Calculated properties

According to r²SCAN+rVV10, K3CePa3Se8 in R-3m, rhombohedral has a resistivity times mean free path along worst axis of 136 ×10⁻¹⁶ Ω m² and a spin polarisation of current of 100 %.
At the r2SCAN level, Ta4Fe3 in P6/mmm, hexagonal shows a shear modulus of 106 GPa, a Young's modulus of 270 GPa, a Poisson ratio of 0.27, a density of 14.1 g/cm³, a hydrostatic bulk modulus of 199 GPa and a universal anisotropy index of 0.37.
According to r2SCAN, YRh2Si2 in I4/mmm, tetragonal has a states at the Fermi level per eV per atom of its element (Y 4d) of 0.69, a states at the Fermi level per eV per atom of its element (Rh 4d) of 0.41 and a states at the Fermi level per eV per atom of its element (Si 3p) of 0.25.
At the r2SCAN level, MgNi2IrC in P4/mmm, tetragonal shows a states at the Fermi level per eV per atom of its element (Ni 3d) of 0.41, a states at the Fermi level per eV per atom of its element (Ir 5d) of 0.33 and a states at the Fermi level per eV per atom of its element (C 2p) of 0.20.
At the r2SCAN level, Ga in Cmcm shows an elastic constant (C44) of 35.6 GPa, an elastic constant (C55) of 6.1 GPa and an elastic constant (C66) of 42.0 GPa.
At the r2SCAN level, NdCuSb2 in P4/nmm shows a unscreened plasma energy of free electrons of 4.86 eV, a least unscreened plasma energy over polarisations of 1.79 eV, a lowest plasmon of 14.85 eV, a sunlight absorbed by an opaque piece of 46 %, a daylight through a 10 nm film of 28 % and a width of hyperbolic range of 0.30 eV.
According to r²SCAN+U, TaNbVO6 in P-31c, trigonal has a bulk over shear modulus of 1.93, a longitudinal sound speed of 7.32 km/s, a transverse sound speed of 4.05 km/s, a mean sound speed of 4.51 km/s, a Debye temperature of 601 K and a minimum lattice thermal conductivity of 1.7 W/(m K).
According to r2SCAN, Li2MgN2H2 in Pbcn has a field gradient Vzz (Mg) of -1.33 ×10²¹ V/m², a field gradient's asymmetry (Mg) of 0.53, a quadrupole coupling size (Mg) of 6.41 MHz, a highest NQR line (Mg) of 1.83 MHz, a field gradient Vzz (N) of 5.90 ×10²¹ V/m² and a field gradient's asymmetry (N) of 0.13.
At the r²SCAN+U level, Rb4Fe2O5 in C2/c shows a calculated band gap of 2.90 eV.
At the r2SCAN level, Sc2Au6Zn in P42/mnm, tetragonal shows a formation energy of -0.61 eV per atom.
At the r2SCAN level, ScFeGa3 in Pm-3m, cubic shows an electrons per atom (filled shells, Ga 4p) of 2.2 and a band centre from the Fermi level (filled shells, Ga 4p) of -3.73 eV.
At the r²SCAN+rVV10 level, Cs2Li12Te7 in P-3, trigonal shows a formation energy of -1.18 eV per atom.
At the r2SCAN level, Sc2Ru3Ga2 in C2/m, monoclinic shows an electrons per atom (filled shells, Sc 3d) of 1.8, a band centre from the Fermi level (filled shells, Sc 3d) of -2.15 eV, an electrons per atom (filled shells, Ru 4d) of 7.4, a band centre from the Fermi level (filled shells, Ru 4d) of -2.27 eV, an electrons per atom (filled shells, Ga 4s) of 1.1 and a band centre from the Fermi level (filled shells, Ga 4s) of -7.33 eV.
According to r²SCAN+rVV10, C7H6N2O5 in Cc, monoclinic has an energy above hull of 578 meV/atom, a cohesive energy of 4.74 eV/atom and a density of 1.73 g/cm³.
At the r²SCAN+rVV10 level, C11H6O4 in P-1, triclinic shows a bulk over shear modulus of 2.27, a longitudinal sound speed of 3.82 km/s, a transverse sound speed of 2.01 km/s, a mean sound speed of 2.25 km/s, a Debye temperature of 317 K and a minimum lattice thermal conductivity of 0.97 W/(m K).
According to r2SCAN, LaMgCu2Zn2 in P-3m1 has a volume of 18.6 Å³ per atom.
According to r2SCAN, Sc2NiIn in P4/mmm, tetragonal has an interband ε2 (0.5 eV) of 42, an interband ε2 (0.75 eV) of 29, an interband ε2 (1 eV) of 15, an interband ε2 (1.25 eV) of 12, an interband ε2 (1.5 eV) of 13 and an interband ε2 (2 eV) of 13.
According to r2SCAN, Sc4BBr5 in C2/m, monoclinic has a mean Bader charge (Sc) of 1.59 e, a mean Bader charge (B) of -2.52 e and a mean Bader charge (Br) of -0.77 e.
At the r2SCAN level, K2SbO2(PO4) in Pnma, orthorhombic shows a mean Bader basin volume (K) of 20.7 Å³, a mean Bader basin volume (Sb) of 9.0 Å³, a mean Bader basin volume (P) of 2.9 Å³ and a mean Bader basin volume (O) of 16.7 Å³.
At the r2SCAN level, SrPdSn2 in Cmcm, orthorhombic shows a field gradient Vzz (Sr) of -3.40 ×10²¹ V/m², a field gradient's asymmetry (Sr) of 0.84, a quadrupole coupling size (Sr) of 25.1 MHz, a highest NQR line (Sr) of 3.93 MHz, a field gradient Vzz (Pd) of -3.08 ×10²¹ V/m² and a field gradient's asymmetry (Pd) of 0.42.
At the r2SCAN level, CaCrRuP2 in I-4m2, tetragonal shows a field gradient Vzz (Ca) of -1.76 ×10²¹ V/m², a field gradient's asymmetry (Ca) of 0.00, a quadrupole coupling size (Ca) of 1.74 MHz, a highest NQR line (Ca) of 0.373 MHz, a field gradient Vzz (Cr) of 1.82 ×10²¹ V/m² and a field gradient's asymmetry (Cr) of 0.00.
According to r²SCAN+rVV10 shifted to the HSE06 gap, Cs2BaIn2Br6 in C2/m, monoclinic has a refractive index at 589 nm (along b) of 1.87, a refractive index at 589 nm (at 7° from c) of 1.90 and a refractive index at 589 nm (nearly perpendicular to the bc plane) of 2.15.
At the r2SCAN level, CsBiUO6 in Imma shows an electron mass (along a) of 1.6 m_e, an electron mass (along b) of 1.7 m_e and an electron mass (along c) of 1.8 m_e.
At the r²SCAN+rVV10 level, Hg3SeS2 in Cmc21, orthorhombic shows a colour CIELAB (L*) of 59, a colour CIELAB (a*) of -2, a colour CIELAB (b*) of -2 and a colour CIELAB (C*) of 2.